First-principles data

1. TiFePt$_2$ (I4/mmm, tetragonal): WC average DOS within approximately ±0.2 eV of the Fermi level 0.608 states/eV per atom, mean Fermi velocity ⟨v$_F$⟩ 4.120 10⁵ m/s, near-E$_F$ spin polarization -31.76 %, maximum site-projected spin moment 2.681 Bohr magnetons
2. Mo$_2$CrMn$_3$ (R$\bar{3}$m, rhombohedral): hybrid DFT (HSE06) average DOS within approximately ±0.2 eV of the Fermi level 0.844 states/eV per atom